Si(111), with one H on each top Si atom, etch step (*Si)3SiF + H2O(g) → (*Si)2SiF(OH) + *SiH (H2O breaking the Si-Si back bond), 1.15 nm² cell
functional: rev-vdW-DF2//r²SCAN+rVV10
remark: not checked against measurements
adsorption energy before reaction (negative if bound): -0.19 eV
reaction energy (from the separated reactants to the product): -0.16 eV

α-quartz SiO2(10-10) with 7.6 vicinal silanols per nm², etch step (*O)3Si(OH) + HF(g) → (*O)3SiF + H2O(g) (HF replacing OH, with a neighbouring group of the surface as the proton's relay), 1.31 nm² surface cell
functional: RPBE//r²SCAN+rVV10
remark: not checked against measurements
adsorption energy before reaction (negative if bound): -0.32 eV
reaction energy (from the separated reactants to the separated products): -0.04 eV
reaction energy (from the separated reactants to the adsorbed products, before desorption): -0.03 eV
desorption energy of the gaseous product: -0.01 eV

β-Si3N4(0001) with mixed NH2 (6.0 per nm²) and NH (6.0 per nm²) termination, reaction N-SiH(NMe2)2* + NH3 → N-SiH(NH2)(NMe2)* + HNMe2 (co-reactant's ligand exchange; following N-H* + SiH(NMe2)3 → N-SiH(NMe2)2* + HNMe2; the grafted Si is bonded to one NH of the surface), 1.50 nm² surface cell
functional: HSE06-D3(BJ)//r²SCAN+rVV10
remark: not checked against measurements
adsorption energy before reaction (negative if bound): -0.36 eV
reaction energy (from the separated reactants to the separated products): 0.14 eV
reaction energy (from the separated reactants to the separated products, at the best site found): 0.07 eV
reaction energy (from the separated reactants to the adsorbed products, before desorption): -0.21 eV
desorption energy of the gaseous product: 0.35 eV

bare m-HfO2(001) surface, etch step *HfCl + HCl(g) → *HfCl-Cl + H (on 1 O) (HCl splitting its H-Cl bond; once the site has reacted with 1 HCl), 1.06 nm² surface cell
functional: r²SCAN+rVV10
remark: not checked against measurements; the surface is metastable, as it has a lower form
adsorption energy before reaction (negative if bound): -0.30 eV
reaction energy (from the separated reactants to the product): -1.12 eV

otherwise H-covered Si0.5Ge0.5(001)-2×1, strained to the lattice of Si (−2.0%), reaction Si2H6(g) → SiH3* + SiH3* (dissociative adsorption; SiH3 goes to the Si atom and SiH3 to the Ge atom) at the two atoms of one dimer (bare Si and bare Ge), 2.36 nm² cell
functional: r²SCAN+rVV10
remark: not checked against measurements; one random arrangement of the alloy
adsorption energy before reaction (negative if bound): -0.55 eV
reaction energy (from the separated reactants to the product): -2.37 eV

H/Ge(111) at a coverage of one H on every top-layer Ge atom, etch step (*Ge)3GeH + HBr(g) → (*Ge)2GeHBr + *GeH (HBr breaking the Ge-Ge back bond), 1.25 nm² surface cell
functional: rev-vdW-DF2//r²SCAN+rVV10
remark: not checked against measurements
adsorption energy before reaction (negative if bound): -0.16 eV
reaction energy (from the separated reactants to the product): 0.20 eV

otherwise H-covered Si(001)-2×1, reaction B2H6(g) → BH3* + BH3(g) (dissociative adsorption; one BH3 stays on the C atom) at the two atoms of one dimer (bare Si and bare C), 2.36 nm² cell
functional: rev-vdW-DF2//r²SCAN+rVV10
remark: not checked against measurements
adsorption energy before reaction (negative if bound): -0.25 eV

bare Rh(111), etch step SF6(g) → 3 F (each on 1 Rh) + SF3 (near the surface, with no covalent bond to it), where the SF3 is held as a cation (SF6 breaking its S-F bond), 0.99 nm² cell
functional: rev-vdW-DF2//r²SCAN+rVV10
remark: not checked against measurements; its electronic state is in doubt; r2SCAN+rVV10's magnetism here may be an artefact
adsorption energy before reaction (negative if bound): -0.19 eV
reaction energy (from the separated reactants to the product): -1.80 eV

unpassivated, adsorbate-free Si(001) surface, 2×1, reaction SiH4(g) → SiH3* + H* (dissociative adsorption; SiH3 goes to the Si atom and H to the Ga atom) at the two atoms of one dimer (bare Si and bare Ga), 2.36 nm² surface cell
functional: rev-vdW-DF2//r²SCAN+rVV10
remark: not checked against measurements
adsorption energy before reaction (negative if bound): -0.39 eV
reaction energy (from the separated reactants to the product): -1.17 eV